Q: What does DFT (PBEsol) give for cubic perovskite SrTiO3 (remark: doubtful)?
A: The lowest ω_opt(Γ) (< 0 if imaginary) is -49.70 1/cm.